- IrRhW2 (Pmm2): DFT (r2SCAN) L* 77, a* value -1, yellowness (b*) -4, CIELAB chroma 4
- IrFeHfSc (F-43m): DFT (r2SCAN) L* 75, a* value -1, yellowness (b*) 0.00, CIELAB chroma 1
- Zn4Mg5 (C2/m): DFT (r2SCAN) L* 92, a* value -1, yellowness (b*) -2, CIELAB chroma 2
- CaCo2Si3 (Cmcm): DFT (r2SCAN) L* 74, a* value 1, yellowness (b*) 5, CIELAB chroma 5